Calculated properties

monoclinic PdZr3Si3 (#12) by DFT (PBEsol) -> E_form -1.02 eV/atom
tetragonal Sn3InAg4Ba2 (#115) by MS-B86bl -> E_form -0.44 eV/atom
orthorhombic NbCs3O2S2 (#44) by DFT (LDA) (remark: doubtful: it includes the strain energy of another functional's geometry) -> E_form -1.83 eV/atom
rhombohedral NaBrF2 (#166) by DFT (r2SCAN) -> E_form -1.85 eV/atom
tetragonal CuFe4Sc5 (#123) by PET-OMat-S (machine-learned potential) -> E_form -0.09 eV/atom
tetragonal Rh2MnTi (#123) by PET-OMat-S (machine-learned potential) (remark: not the ground state) -> E_form -0.56 eV/atom
orthorhombic VNO2Cl6 (#65) by rev-vdW-DF2 -> E_form -0.69 eV/atom
orthorhombic USb2 (#62) by DFT (r2SCAN) -> E_form -0.54 eV/atom [experiment: USb2 (P4/nmm): formation enthalpy = -176 kJ/mol, or -0.608 eV/atom (298 K)]